compound; space group; system; method; remark; result
amorphous SiO₂ surface bearing 4.1 OH per square nanometer; -; "etch step (*O)SiF3 + H2(g) → *OH + SiHF3(g) (H2 breaking the last Si-O back bond; once the site has reacted with 2 HF), scission of the 1.60 Å bond at the Si with starting bonds Si-F 1.56, 1.57, 1.57 Å and Si-O 1.60 Å, in-plane cell area 1.45 nm²"; transition-state theory on rev-vdW-DF2//r2SCAN+rVV10; "r2SCAN+rVV10 missed its lab check on barriers; one patch of a glass that a learned potential made; one site of one small amorphous model; the surface is metastable, as it has a lower form"; "log10 of the reaction rate per free site in s⁻¹ from the gas phase at 1 Torr and 25 °C -34.8; log10 of the reaction rate per free site in s⁻¹ from the gas phase at 1 Torr and 250 °C -18.3; log10 of the reaction rate per free site in s⁻¹ from the gas phase at 1 Torr and 600 °C -9.5"
amorphous InGaZnO4 of low density (4.75 g/cm³); -; O atom (bonded to 1 In, 1 Ga and 1 Zn at 1.81 to 2.05 Å), defect-free, quenched sample 8; HSE06 on r2SCAN geometries; "such values missed their lab check; a learned potential made the glass"; electric quadrupole coupling constant C_Q of the O-17 nucleus 6.20 MHz
substitutional Cl at the S site in a freestanding 2H-WS₂ monolayer under a tensile biaxial strain of 2%; -; -; HSE06; "depends on the cell's size; a lower bound, as the guest's own compounds aren't counted; not checked against measurements"; "formation energy in charge state 0, W-rich conditions, with Cl in equilibrium with Cl₂ gas 0.38 eV; formation energy in charge state 0, S-rich conditions, with Cl in equilibrium with Cl₂ gas 1.74 eV"
uncovered, distorted (100) face of TaN in its cubic phase; -; N atom (bonded to 2 C and Si, and to Ta of the surface) of intact adsorbed SiMe3(NMe2), areal coverage of 0.65 per square nanometer; r2SCAN on r2SCAN+rVV10 geometries; "the thin slab distorts; the surface is metastable, as it has a lower form; at best metastable, as a reacted form is lower; the hole is probably overscreened in this small cell"; "Bader charge of N with the core hole (hole charge included) -1.29 e; Bader electrons gained by the adsorbate upon core-hole creation (overestimates the charge transfer) 0.38"
Σ13 (001) twist grain boundary in fcc Ir; -; -; r2SCAN; this method missed its lab check; "grain boundary energy 1.387 J m-2; excess volume normalized by grain boundary area 0.26 Å"
reaction cyclo[C(CHC)CCHCHCH]* → cyclo[CCCHCHCH]* + CHC* on Al-terminated RuAl(100); -; -; harmonic transition-state theory on r2SCAN+rVV10//rev-vdW-DF2; the same calculation in rev-vdW-DF2 missed its lab check on barriers; "200 °C forward rate constant, log10(k/s⁻¹) 1.0; 300 °C forward rate constant, log10(k/s⁻¹) 3.2; 400 °C forward rate constant, log10(k/s⁻¹) 4.7; base-10 logarithm of the per-site reverse rate constant in s⁻¹ at 300 °C and unit coverages 3.5"
amorphous SiO2 on amorphous InGaZnO4 (model 2); -; "O atom (bonded to 2 Ga at 1.93 to 1.99 Å and 2 Zn at 2.11 Å; 3.9 Å from the defect's centre; 3.9 Å into the amorphous InGaZnO4 from the interface) at N on O's site with added H (charge 0; 0.6 Å into the amorphous InGaZnO4 from the interface) in a stack"; PBEsol ΔSCF on HSE06 geometries; "atoms' shifts narrowly missed their lab check; one small model of the interface"; "O 1s binding energy shift relative to the average inside the defect-free amorphous InGaZnO₄ 0.64 eV; initial-state term of the O 1s XPS chemical shift, measured from the mean peak position within the amorphous InGaZnO₄ layer of the model without the defect 0.74 eV; final-state shift ΔEFS(O 1s) vs. the mean line inside a-InGaZnO₄ without the defect -0.10 eV"
Re on W's site beside a vacancy of Se in free-standing monolayer 2H-WSe2; -; -; rev-vdW-DF2; not checked against measurements; Eb for neutral defects (positive if bound) 0.69 eV
B3 aluminium phosphide; -; Zr(Al), optimal growth conditions for doping, Zr at -1.75 eV and Al at -0.12 eV on a chemical-potential scale where the pure elements are 0; r2SCAN with HSE06 band edges + a polaron self-interaction correction; not checked against measurements; formation energy in the 0 charge state with the Fermi level at the valence band maximum 2.65 eV
the gas-phase dissociation Zr(NMe2)2(OH)2 → Zr(NMe2)2(OH) + OH; -; -; PBE0-D3(BJ)//ωB97X-D3(BJ); not checked against measurements; bond dissociation energy (BDE) at 0 K 5.23 eV
SiHI2 adsorbed on Si-terminated tetragonal MoSi2(112) precovered with 16.9 Si per nm²; -; 1.24 nm² cell; rev-vdW-DF2; "the surface itself rearranges; the layer rearranges into a lower form than its reference; the layer has a lower arrangement that the search missed"; "q_Bader(ads) -0.19 e; adsorbate-induced work function change -0.04 eV; highest harmonic vibrational frequency of the adsorbate 2116 1/cm"
zinc-blende GaSb; F-43m; interstitial C; r2SCAN+rVV10 with HSE06 band edges; a lower state may be missing; "maximum stable charge state 1 e; lowest stable charge state -1 e"
amorphous In-Ga-Zn oxide (In:Ga:Zn = 5:1:3); -; "In atom (bonded to 5 O; to 6 O without the defect; 3.02 Å from the defect) at an O vacancy (charge 0; the missing O was bonded to 2 In, 1 Ga and 1 Zn; nearest metals Ga at 1.7 Å, Zn at 1.7 Å, In at 2.5 Å, In at 3.0 Å and Ga at 3.5 Å)"; LAK on r2SCAN geometries; "such values missed their lab check, which had only other elements; a learned potential made the glass"; C_Q (e²qQ/h) of ¹¹⁵In 386 MHz
atomic Cl adsorbed on fluorinated anatase TiO2(101), with 5.2 terminal F and 5.2 bridging F per nm²; -; surface concentration 0.86E14 cm-2; r2SCAN+rVV10; -; "total Bader charge summed over the adsorbate atoms, net of nuclear charge 0.01 e; vacuum level shift upon adsorption 0.02 eV; modulus of the adsorbate's Hirshfeld-projected spin magnetic moment 0.96 μB"
surface reaction cyclo[CCH(O)CHCHCHCH](ads) → cyclo[CCCH(O)CHCHCH](ads) + H(ads) on Rh(211); -; -; optB88-vdW//rev-vdW-DF2; the same calculation in rev-vdW-DF2 missed its lab check; activation energy from the adsorbed reactant 0.70 eV
boron nitride; F4̄3m; γ-line for a rigid shift of 1/6[112̄] on the (111) plane, glide-set plane, p-type with a carrier density of 10×10²⁰ cm^-3; PBEsol on r2SCAN geometries; not checked against measurements; "γus (normal relaxation only) 3143 mJ/m²; GSFE at full slip (normal relaxation only) 173 mJ/m²"
β-Si3N4(0001) with 6.0 NH2 and 6.0 NH per nm²; -; "F atom (in F5W; bonded to W; F-W 1.90 Å; one of 4 alike) of the adsorbed product of the step N-H* + WF6 → N-WF5* + HF, coverage 0.67 per nm²"; PBEsol ΔSCF on r2SCAN+rVV10 geometries; "its lab check passed, but had no case like this; the product may have lower forms"; BE(F 1s) relative to E_vac of the surface prior to adsorption (single-line experimental calibration) 688.41 eV
reaction Ni(CO)4(g) + SiH3N(CH3)2(g) → NiSi(s) + CH3NCH2(g) + 4 CO(g) + 2 H2(g); -; -; rev-vdW-DF2; this method missed its lab check, putting depositions too far uphill; "electronic energy change of the reaction, ΔE 3.12 eV; ΔG at 200 °C with each gas at 1 bar -0.39 eV; ΔG at 300 °C with each gas at 1 bar -1.04 eV; ΔG at 400 °C with each gas at 1 bar -1.68 eV"
rutile TiO₂ supercell (8 formula units) containing 1 oxygen vacancy and 1 Zn substituting for Ti; -; lowest in energy of the arrangements tried, relaxed to σij = 0, Cm space group, indexed on the ideal rutile cell with a ≤ b; PBEsol on r2SCAN+rVV10 geometries; not checked against measurements; "average zinc Born charge along a 2.47 e; mean zinc dynamical effective charge along the b axis 2.47 e; ⟨Z*cc⟩ of Zn 2.36 e; average titanium Born charge along a 5.57 e; mean titanium dynamical effective charge along the b axis 5.57 e; ⟨Z*cc⟩ of Ti 6.49 e"
hydroxylated m-HfO₂(1̄11), OH_t = 2.3 nm⁻² and OH_br = 2.3 nm⁻² (t = terminal, br = bridging); -; reaction O-H* + HfCp(NMe2)3 → O-Hf(NMe2)3* + CpH (first ligand exchange), lateral cell area of 1.31 nm²; transition-state theory on r2SCAN+rVV10; "this method missed its lab check on barriers; a higher saddle may lie on the way; a lower path may exist"; "log10 k_ads→TS (k in s⁻¹) at 100 °C 4.7; log10 k_ads→TS (k in s⁻¹) at 200 °C 6.4; log10 k_ads→TS (k in s⁻¹) at 300 °C 7.5; log10 k_ads→TS (k in s⁻¹) at 400 °C 8.3"
wurtzite GaN; P63mc; Na on Ga's site, charge +1, spin 3/2, about C3v symmetry, nucleus: Ga with 4 N at 1.94 to 2.01 Å, 4.95 Å from the atom with the most spin; DD-PBE0 on HSE06 geometries; -; "⁶⁹Ga quadrupole coupling constant 14.5 MHz; Voronoi spin population of the atom 0.000 electrons"
an isolated pair of neutral Ir and Au atoms; -; lowest electronic state found, head-on collision, by centre-of-mass energy; scalar-relativistic r2SCAN; "not checked against measurements; lacks spin-orbit coupling, which matters here"; "minimum internuclear distance at a collision energy of 1 eV 1.962 Å; minimum internuclear distance at a collision energy of 3 eV 1.881 Å; minimum internuclear distance at a collision energy of 10 eV 1.718 Å; minimum internuclear distance at a collision energy of 30 eV 1.514 Å; minimum internuclear distance at a collision energy of 100 eV 1.258 Å"
first transition state in the aqueous oxidation of the Si-Si bond of Si(OH)2F-SiH3 (a cluster model of silicon) by HO2⁻; -; "3 further explicit waters, etchant at 1 mol/L, multistep oxidation; at this point: Si-O forms"; ωB97M-V/SMD//B3LYP-D4; -; "Si-Si Wiberg bond order (bond to the leaving group) 0.89; IAO-derived charge of the silicon center 1.57 e; IAO charge on the leaving Si 0.29 e; Wiberg index for the partially formed Si-O bond 0.18"
Ag; Fm-3m; free-standing 0.87 nm diameter [100] nanowire, 14 atoms per repeat, 300 K, current along the wire; PBEsol on rescaled r2SCAN geometries; not checked against measurements; "conductance in the ballistic limit (Fermi energy shifted by -0.2 eV) 4.17 G₀; conductance in the ballistic limit (Fermi energy shifted by -0.1 eV) 5.45 G₀; conductance in the ballistic limit (Fermi energy shifted by +0.1 eV) 7.88 G₀; conductance in the ballistic limit (Fermi energy shifted by +0.2 eV) 7.50 G₀"
3C-carborundum; -; I(C); r2SCAN with HSE06 band edges; an unsure finite-size correction; "E_ZPL (hole capture, initial charge +2) 1.42 eV; structural relaxation energy after a defect of charge +2 captures a hole 0.15 eV; average phonon energy ⟨ħω⟩ for hole trapping at a defect of charge +2 77 meV; lower-bound estimate of the Huang–Rhys parameter S for hole trapping in charge state +2 1.9; classical hole capture barrier from the configuration coordinate diagram (initial charge +2) 2.70 eV; 300 K emission peak width (FWHM) for capture of a VBM hole by the +2 charge state 0.27 eV"
trivalent Si center back-bonded to two N atoms and one O atom near the Si(001)/Si₄O₅N₂ interface; -; 1.9 Å into the amorphous Si4O5N2 from interface 1, total charge 0, reaction: Si• + H2O → Si-OH + H; LC-ωPBE; "one path at one site in one model; an end point may not be fully relaxed; more than one step, with one saddle converged; not checked against measurements"; Ea,rev 0.99 eV
a stack of pseudomorphic In0.5Ga0.5As on InP(001); -; interface 1; TASK; "the alloy is an ordered stand-in; not checked against measurements"; conduction band offset (CBM of InP less that of In0.5Ga0.5As) 0.49 eV
indium gallium oxide (amorphous, 1 In per 1 Ga); -; "Ga atom (bonded to 4 O; 2.74 Å from the defect) at an O vacancy holding two H (charge +2; as one H on metal and a hydroxyl; the missing O was bonded to 1 In and 2 Ga; nearest metals Ga at 1.6 Å, In at 2.1 Å, Ga at 2.7 Å, Ga at 3.0 Å and In at 3.2 Å)"; r2SCAN; "such values missed their lab check; a learned potential made the glass"; "NQCC C_Q for Ga-71 -24.8 MHz; electric-field-gradient (EFG) asymmetry η 0.73"
amorphous InGaZnO_x (In/Ga/Zn molar ratio 1/1/4); -; "Zn atom (bonded to 5 O; to 4 O without the defect; 2.60 Å from the defect) at interstitial H (charge -1; as a hydroxyl; nearest metals Zn at 2.4 Å, Zn at 2.6 Å, Zn at 2.6 Å, Ga at 2.7 Å and In at 2.7 Å)"; HSE06 on r2SCAN geometries; "such values missed their lab check; a learned potential made the glass; the structure isn't a minimum in HSE06; it may ionize in a larger cell; metals trap two of the electrons, and in HSE06 such forms are almost never as stable as charge +1"; ⁶⁷Zn NQCC (C_Q) -21.1 MHz
Si at the Ir(111)/β-Si₃N₄(0001) coincidence interface; -; 1.60 nm² of interface per solute atom, surface cell ratio 25:3, relative rotation 30°, residual Si₃N₄ strain 3.2% / 3.2%; PBEsol; "the same calculation in r2SCAN missed its lab check; an idealized interface, with no sites tried inside the Si3N4"; Rice-Wang strengthening energy per solute atom (positive = strengthening, negative = embrittling), solute remaining on the Ir surface 0.19 eV
gaseous InMe(NHMe); -; name: methyl(methylamido)indium; ωB97X-D3(BJ); -; "Hirshfeld charge q(In) 0.41 e; net Hirshfeld charge on the Me ligand -0.17 e; Hirshfeld charge on the methylamido ligand -0.25 e; Hirshfeld spin population on the In atom 0.72; sum of Hirshfeld atomic spin populations over the methyl ligand 0.20; Hirshfeld spin population on the methylamido ligand 0.08"
tetragonal ZrO₂:Sr,Ta (P42/nmc, 3.12% Sr and 6.25% Ta relative to all cations); -; σ = 0, single SQS configuration, Zr₂₉Ta₂SrO₆₄; r2SCAN; "not checked against measurements; the tetragonal cell is distorted, and is tetragonal only on average"; one third of the trace of the optical dielectric tensor 5.05